compound  space group  case  theory  remark  result
MgMnPt2  P4/mmm  -  BLYP  not the ground state  density of states within about 0.4 eV of the Fermi level 0.374 states/eV per atom; spin polarisation near the Fermi level -1.75 %; largest spin moment on one atom 3.785 μB
cubic BC4CuN4  P-43m  Zn incorporated on the N sublattice, 1 of 16 replaced  r²SCAN+D3(BJ)-ATM  -  substitution energy 5.3 eV
B2 HfRu(110) surface  Pm-3m  4.5 Å thick layer  SevenNet-l3i5 (machine-learned potential)  -  surface energy 1.8 J/m²
F4Pd  -  (100)-oriented film, ~12 Å thick, outermost F replaced by Br  HISS  doubtful: this k-mesh is coarse for a metal  ionization potential 9.1 eV
rhombohedral Ca4IrO6  R-3c  Zr incorporated on the Ca sublattice (6-fold site), 1 of 16 replaced  LDA  -  net spin moment of the cell 2 μB; largest spin moment on one atom 0.352 μB
zinc-blende AlP  -  Pd incorporated on the Al sublattice, 1 of 27 replaced  LDA  doubtful: it includes the strain energy of another functional's geometry  substitution energy 2.4 eV
monoclinic As2Au4Ba(100) surface  C2/m  4.0 Å thick layer  r²SCAN  -  calculated band gap 0.0 eV
NbTa8  I4/mmm  -  BEEF-vdW  -  calculated band gap 0.0 eV